Simulation summary

molybdenum silicide (Mo5Si2) (space group P4_2/mmc) / r²SCAN / formation energy -0.3 eV/atom
Cs2K2LiInSn3 (space group P1) / r²SCAN / formation energy -0.3 eV/atom
cobalt iron niobium telluride (Co2FeNb3Te6) (space group P31m) / r2SCAN+rVV10 / formation energy -0.4 eV/atom
cobalt nickel boride (Co2Ni4B) (space group P2_1/c) / r²SCAN / formation energy -0.1 eV/atom
lithium chromium oxide (LiCrO2) (space group C2/c) / r2SCAN+U / formation energy -2.4 eV/atom
strontium bismuth oxide (Sr4Bi6O19) (space group I23) / r2SCAN+rVV10 / formation energy -1.6 eV/atom
L21 AlMnCu2 / r²SCAN / formation energy -0.2 eV/atom
Hg2SiSF6 (space group I-42d), spin-paired calculation / r²SCAN / formation energy -2.3 eV/atom
barium silver oxide (Ba2Ag5O6) (space group P4/mmm) / r²SCAN / formation energy -1.1 eV/atom
yttrium silicide (Y2Si5) (space group Cm) / r²SCAN / formation energy -0.5 eV/atom
In2Se3 (space group P21/m), no spin / r2SCAN+rVV10 / formation energy -0.7 eV/atom [measured: In2Se3 (hexagonal): formation enthalpy -343 kJ/mol]
AgSbSe (space group P2_1/c) / r²SCAN / formation energy -0.1 eV/atom
bismuth ruthenium tantalum oxide (BiRuTaO7) (space group P1) / r2SCAN+rVV10 / formation energy -1.8 eV/atom
indium nitride (In3N) (space group P3m1) / r²SCAN / formation energy 0.0 eV/atom
strontium calcium hafnium oxide (SrCaHf2O6) (space group Pmc2_1) / r²SCAN / formation energy -3.6 eV/atom
vanadium phosphide (VP) (space group P-6m2) / r2SCAN+rVV10 / formation energy -0.9 eV/atom [measured: VP (P63/mmc): formation enthalpy -255.2 kJ/mol (298 K, relative to red phosphorus)]
TiMo4Ga2 intermetallic (space group P2/m), spin-paired calculation / r²SCAN / formation energy -0.2 eV/atom
Be4Mg3CO2N2 (space group R-3m) / r²SCAN / formation energy -1.6 eV/atom
yttrium zirconium telluride (YZr2Te3) (space group P6_3/mmc) / r2SCAN+rVV10 / formation energy -1.2 eV/atom
ScRuSn2 intermetallic (space group Pnma) / r²SCAN / formation energy -0.5 eV/atom
LaRuF7 (space group P-1) / r2SCAN+rVV10 / formation energy -3.1 eV/atom
Fe2CoCu intermetallic (space group Fm-3m) / r²SCAN / formation energy 0.0 eV/atom
nickel molybdenum nitride (NiMoN2) (space group R3m) / r²SCAN / formation energy -0.3 eV/atom
MnFe4N5 (space group I-4) / GGA-PBEsol / formation energy -0.3 eV/atom
HgNiSe2 (space group P1) / r2SCAN+rVV10 / formation energy -0.3 eV/atom
FeOCl2 (space group Immm) / r2SCAN+U+rVV10 / formation energy -0.7 eV/atom
Au2TaF3 (space group C2/c) / r²SCAN / formation energy -2.0 eV/atom
manganese molybdenum nitride (MnMo3N2) (space group Imm2) / r²SCAN / formation energy -0.3 eV/atom
Sr12Pb4Po3Te13 (space group R-3m) / r2SCAN+rVV10 / formation energy -1.6 eV/atom
RuIrO5 (space group C2221) / r2SCAN+U+rVV10 / formation energy -0.8 eV/atom
nickel iron oxide (Ni6FeO7) (space group R-3) / r2SCAN+U / formation energy -1.3 eV/atom
NiGaTe2 (space group P3m1) / r2SCAN+rVV10 / formation energy -0.3 eV/atom